First-principles data

Formula & Symmetry & Case & experiment & Method & Remark & Energy of formation [eV per atom] \\
\hline
MoAlN$_{2}$ & Pmma & - & - & MACE-MPA-0 (machine-learned potential) & - & -0.59 \\
KGaSiS4 & I-4 & I-4 order with 33% unlike pairs & - & GGA-PBEsol & - & -0.82 \\
Cu$_{3}$Zr$_{5}$ & P4/mmm & - & - & LAK & doubtful: it includes the strain energy of another functional's geometry & -0.07 \\
Si$_{5}$Se$_{5}$S & Cm & - & - & GGA-PBEsol & - & -0.12 \\
Zn$_{2}$BaAs$_{2}$ & P-3m1 & - & - & GGA-PBEsol & - & -0.65 \\
VTi$_{5}$C$_{2}$ & Pm & - & - & PET-OMat-S (machine-learned potential) & - & -0.42 \\
Ba2Ni3O8 & C2/m & - & - & HSE & - & -1.38 \\
SnAlMn & P4/nmm & - & - & r²SCAN & doubtful: it includes the strain energy of another functional's geometry & -0.06 \\
Mg2Cd2TeSe3 & Cm & - & - & PET-OMAD-S (machine-learned potential) & - & -0.81 \\
GeTe$_{5}$ & Cmcm & - & - & HSE & doubtful: it includes the strain energy of another functional's geometry & 0.21 \\
Hf$_{3}$PO & Cmcm & - & - & optB88-vdW & doubtful: it includes the strain energy of another functional's geometry & -1.68 \\
Al$_{2}$NiCo & P4/mmm & - & - & GGA-PBEsol & - & -0.63 \\
Rb2NaTa3Se9 & P-3m1 & - & - & SevenNet-0 (machine-learned potential) & - & -0.72 \\
Zn$_{3}$CoBa & Pm-3m & - & - & SevenNet-l3i5 (machine-learned potential) & - & -0.07 \\
In$_{2}$CN$_{2}$O$_{2}$ & P6$_{3}$/mmc & - & - & r²SCAN & - & -0.87 \\
Sn$_{2}$HfTe$_{6}$ & - & 2D sheet & - & r2SCAN+rVV10 & doubtful: it includes the strain energy of another functional's geometry & -0.31 \\
VMg$_{3}$O$_{4}$ & Cmmm & - & - & GGA-PBEsol & - & -2.53 \\
Zn$_{4}$NiPtScLa & Amm2 & - & - & HSE & - & -0.54 \\
CoPtGe8 & C222 & - & - & N12 & doubtful: it includes the strain energy of another functional's geometry & -0.19 \\
RhCaAs & P2$_{1}$3 & - & - & r²SCAN & - & -0.96 \\
Sr$_{2}$ZnPBi & P2$_{1}$/m & - & - & MACE-MPA-0 (machine-learned potential) & - & -0.82 \\
PuAl3 & Pm-3m & - & PuAl3 (phase not stated): formation enthalpy = -180.8 kJ/mol & r²SCAN & not the ground state & -0.35 \\
Mn$_{2}$La$_{3}$N$_{3}$P$_{2}$ & I4/mmm & - & - & r²SCAN & - & -1.32 \\
SbAs$_{3}$Se$_{2}$Te$_{4}$ & Pm & - & - & rSCAN & doubtful: it includes the strain energy of another functional's geometry & -0.06 \\